AlWO4 (Cmmm, #65); AM05; near-Fermi-level density of states (DOS, window half-width ≈ 0.4 eV) 0.204 states/eV per atom
GaAlTa6 (P-4m2, #115); r2SCAN; near-Fermi-level density of states (DOS, window half-width ≈ 0.4 eV) 1.087 states/eV per atom
RhFeBi2O8 (Cmmm); PBEsol; near-Fermi-level density of states (DOS, window half-width ≈ 0.4 eV) 0.589 states/eV per atom; spin polarisation of the electronic states near the Fermi level -5.55 %; largest local magnetic moment (spin contribution) 1.835 Bohr magnetons
PdNi3PtZr (Cm, #8), Cm-type order, 33% pairs of dissimilar atoms; r2SCAN; near-Fermi-level density of states (DOS, window half-width ≈ 0.4 eV) 0.935 states/eV per atom; energy relative to the R3m ordering 7.582 meV per atom
WNbTa6C4N4 (Fmm2, #42), under uniaxial strain of -1% in the [010] direction; HSE12; near-Fermi-level density of states (DOS, window half-width ≈ 0.4 eV) 0.309 states/eV per atom
IrZrAs (P4_2/mmc, #131); mTASK; near-Fermi-level density of states (DOS, window half-width ≈ 0.4 eV) 0.514 states/eV per atom
UAs2 (Pnma, #62), ε_biax = +3.6% in the (100) plane; r2SCAN; near-Fermi-level density of states (DOS, window half-width ≈ 0.4 eV) 0.742 states/eV per atom; spin polarisation of the electronic states near the Fermi level 82.32 %; largest local magnetic moment (spin contribution) 2.065 Bohr magnetons [observed: unstrained UAs2 (tetragonal, P4/nmm): ordered moment = 1.6 μB (for U, neutron diffraction)]
BiCuTe (C2/c, #15); r2SCAN; near-Fermi-level density of states (DOS, window half-width ≈ 0.4 eV) 0.243 states/eV per atom; VRH shear modulus G 16.05 GPa; Young's modulus E in the Hill approximation 40.55 GPa; Poisson's ratio from the Hill-averaged bulk and shear moduli 0.263; longitudinal wave speed c_L in a polycrystal 2.448 km s⁻¹; polycrystalline transverse sound velocity 1.388 km s⁻¹
Ge3Bi2Se2Te4 (R3m, #160); rev-vdW-DF2; near-Fermi-level density of states (DOS, window half-width ≈ 0.4 eV) 0.245 states/eV per atom
Bi2AuNi9 (P4/mmm, #123); LDA; near-Fermi-level density of states (DOS, window half-width ≈ 0.4 eV) 1.353 states/eV per atom; largest local magnetic moment (spin contribution) 0.000 Bohr magnetons
WNbB2 (Amm2, #38); r2SCAN; near-Fermi-level density of states (DOS, window half-width ≈ 0.4 eV) 0.338 states/eV per atom
Pd5Ni5Ta2 (Pmmm, #47), -3% [010] uniaxial strain, lateral dimensions fixed; BEEF-vdW; near-Fermi-level density of states (DOS, window half-width ≈ 0.4 eV) 0.769 states/eV per atom; elastic strain energy 10.91 meV per atom; uniaxial stress σ (positive in tension) -8.384 GPa